Relaxed structures from a DFT study of the reaction O-Ti(NMe2)3* + H2O → O-Ti(NMe2)2(OH)* + HNMe2 (co-reactant's ligand exchange; following O-H* + Ti(NMe2)4 → O-Ti(NMe2)3* + HNMe2; the grafted Ti is bonded to two O of the surface) on hydroxylated monoclinic ZrO2(-111), with 4.5 bridging OH per nm²

They can include metastable forms, forms that only their symmetry keeps from distorting, and reference structures, such as a clean host or a free molecule. Many lattices were held, and may come from another functional. Learned potentials proposed many of the starting structures, and made any amorphous part.

A slab (4 C, 24 H, 2 N, 79 O, 1 Ti and 36 Zr atoms), relaxed in r2SCAN+rVV10 with the first 45 atoms held:
146
Lattice="11.9703 0 0 -4.9808 11.1149 0 0 0 27.5" pbc="T T F"
H 0.136 2.003 6.001
H 6.455 5.707 6.001
H 0.808 9.414 6
H 7.439 2.71 6.131
H 1.79 6.416 6.131
H -3.862 10.115 6.135
O -0.314 2.757 6.399
O 6.005 6.461 6.4
O 0.357 10.167 6.4
O 7.946 3.331 6.665
O 2.297 7.037 6.664
O -3.355 10.739 6.665
O 10.665 0.424 7.316
O 5.014 4.129 7.315
O -0.636 7.834 7.316
O 4.15 0.677 7.63
O 8.146 0.699 7.563
Zr 9.684 2.355 7.648
O -1.501 4.382 7.631
O 2.496 4.404 7.561
Zr 4.033 6.059 7.648
O -3.154 8.109 7.562
O 4.819 8.087 7.63
Zr -1.617 9.764 7.648
Zr 3.741 2.632 8.046
Zr -1.91 6.337 8.046
Zr 4.411 10.042 8.046
Zr 6.226 0.108 8.101
Zr 0.575 3.813 8.1
Zr 6.894 7.518 8.101
O 1.75 2.014 8.175
O 8.07 5.719 8.178
O 2.42 9.424 8.178
Zr 0.501 0.4 8.405
Zr 6.821 4.106 8.405
Zr 1.17 7.811 8.405
O 5.89 2.14 8.743
O 0.24 5.845 8.743
O 6.559 9.55 8.743
O -0.659 2.231 9.026
O 5.661 5.936 9.027
O 0.01 9.641 9.027
O 8.57 3.07 9.241
O 2.919 6.775 9.241
O -2.731 10.48 9.24
O 3.794 3.009 9.98
O -1.862 6.696 9.994
O 4.471 10.427 9.996
O 6.689 0.186 10.318
O 1.019 3.902 10.309
O 7.356 7.595 10.339
O 0.243 0.316 10.548
O 6.57 4.019 10.545
O 0.914 7.726 10.546
Zr 5.563 2.025 10.841
Zr -0.093 5.734 10.84
Zr 6.216 9.456 10.885
O 4.25 0.467 11.036
O 4.92 7.872 11.029
O -1.408 4.165 11.073
Zr -0.276 2.336 11.173
Zr 6.041 6.037 11.167
Zr 0.395 9.748 11.162
Zr 8.616 3.531 11.287
Zr 2.97 7.263 11.257
Zr -2.68 10.96 11.251
O 9.748 1.729 11.439
O 4.083 5.443 11.388
O -1.572 9.13 11.392
Zr 8.458 0.142 11.61
Zr 2.774 3.876 11.566
Zr -2.879 7.564 11.594
O 1.79 1.879 11.859
O 8.102 5.54 11.927
O 2.462 9.291 11.892
O 7.296 1.98 12.098
O 1.639 5.696 12.106
O -3.995 9.41 12.128
O 4.556 2.964 12.407
O -1.097 6.61 12.44
O 5.231 10.303 12.486
O -0.218 2.789 13.209
O 6.078 6.478 13.203
O 0.419 10.15 13.18
O 3.312 7.329 13.38
O -2.322 11.075 13.389
O 8.927 3.597 13.544
O 8.156 0.066 13.729
O 2.441 3.752 13.67
O -3.232 7.45 13.692
Zr 1.533 1.769 13.999
Zr 2.165 9.182 14.015
Zr 7.813 5.461 14.058
O 0.256 0.183 14.325
Zr 2.143 5.795 14.318
O 0.942 7.587 14.342
Zr -3.547 9.493 14.32
Zr 7.643 2.006 14.357
Zr 4.552 3.246 14.361
Zr -1.06 6.984 14.373
O 5.674 1.422 14.495
O 6.582 3.844 14.514
Zr 5.27 10.669 14.546
Zr -1.24 3.65 14.816
O 4.172 5.224 14.783
Zr 4.959 7.235 14.784
O -1.48 8.915 14.777
Zr -0.7 10.953 14.77
O 0.196 5.211 14.857
O 6.507 8.893 14.867
O 3.98 9.111 15.028
O 9.822 1.654 15.075
O -2.332 5.479 15.087
O 3.288 1.785 15.156
O 0.52 2.61 15.719
O 1.102 10.101 15.741
O 6.697 6.318 15.78
O 3.022 6.83 16.047
O -2.597 10.545 16.024
H 1.61 10.835 16.135
H 1.066 3.196 16.253
H 7.197 6.995 16.251
H 1.965 0.207 16.41
O 7.619 1.531 16.407
H 2.561 7.587 16.43
H 8.056 4.232 16.866
N 5.207 10.84 16.94
H 0.023 0.815 16.993
Ti 9.259 1.544 17.044
N 10.039 3.462 17.104
H 3.521 9.657 17.408
H 7.176 10.216 17.416
C 8.914 4.315 17.537
C 6.53 11.099 17.518
H 9.215 5.369 17.559
H 5.075 8.821 17.559
C 4.56 9.784 17.715
H -0.105 2.849 18.001
H -0.376 4.605 17.995
C -0.865 3.625 18.102
H 8.587 4.022 18.543
H 11.435 0.227 18.589
H 4.591 10.019 18.787
O 9.089 1.46 18.89
H -1.279 3.553 19.115
H 8.287 1.386 19.41
